{"formula": "Ru2BiAsO6", "sg": "R3", "case": "under biaxial strain of -0.5% in the (0001) plane", "xc": "DFT-PBEsol", "energy relative to the unstrained cell [meV/atom]": 0.616, "mean in-plane stress, positive in tension [GPa]": -1.593}
{"formula": "TiCuLi2NaSe4", "sg": "P-42m", "case": "under biaxial strain of -1% in the (001) plane", "xc": "DFT-PBE", "energy relative to the unstrained cell [meV/atom]": 0.851, "mean in-plane stress, positive in tension [GPa]": -0.502}
{"formula": "PbZrS", "sg": "P4/nmm", "case": "under biaxial strain of -4.5% in the (001) plane", "xc": "DFT-PBE", "remark": "doubtful: it includes the strain energy of another functional's geometry", "energy relative to the unstrained cell [meV/atom]": 110.8}
{"formula": "t-ZrO2", "case": "+2% [110] uniaxial strain", "xc": "DFT-PBEsol", "energy relative to the unstrained cell [meV/atom]": 5.550, "uniaxial stress, positive in tension [GPa]": 8.299}
{"formula": "HfSi3O8", "sg": "C2/m", "case": "+1.5% shear strain between [010] and [100]", "xc": "SevenNet-l3i5 (machine-learned potential)", "energy relative to the unstrained cell [meV/atom]": 1.052, "shear stress [GPa]": 2.475}
{"formula": "Ba2ZrPbO6", "sg": "P4/mmm", "case": "+2.4% biaxial strain in the (001) plane, other dimensions held", "xc": "DFT-PBEsol", "energy relative to the unstrained cell [meV/atom]": 17.45, "mean in-plane stress, positive in tension [GPa]": 7.247}
{"formula": "ilmenite-type SnMgO3", "sg": "R-3", "case": "ε = +1.5% along [0001], all other strain components zero", "xc": "rigid-ion Morse (force field)", "energy relative to the unstrained cell [meV/atom]": 1.773, "uniaxial stress, positive in tension [GPa]": 3.250}
{"formula": "SiGe7", "sg": "Pmm2", "case": "+2.25% shear strain between [100] and [010]", "xc": "Tersoff (force field)", "energy relative to the unstrained cell [meV/atom]": 1.610, "shear stress [GPa]": 1.026}
{"formula": "HfF2I2", "sg": "Cmmm", "case": "ε = +1.6% along [100], all other strain components zero", "xc": "PBE+D3(BJ)", "remark": "doubtful", "energy relative to the unstrained cell [meV/atom]": 2.960}
{"formula": "V3Ga3N8", "sg": "Pm", "case": "+3% [001] uniaxial strain", "xc": "DFT-PBEsol", "energy relative to the unstrained cell [meV/atom]": 3.424, "uniaxial stress, positive in tension [GPa]": 3.288}
{"formula": "zinc-blende BeS", "case": "ε = +1.5% along [001], all other strain components zero", "xc": "DFT (LDA)", "energy relative to the unstrained cell [meV/atom]": 1.412, "uniaxial stress, positive in tension [GPa]": 2.508}
{"formula": "NaReO4", "sg": "I41/a", "case": "+3.6% biaxial strain in the (001) plane, other dimensions held", "xc": "WC", "energy relative to the unstrained cell [meV/atom]": 6.814, "mean in-plane stress, positive in tension [GPa]": 1.990}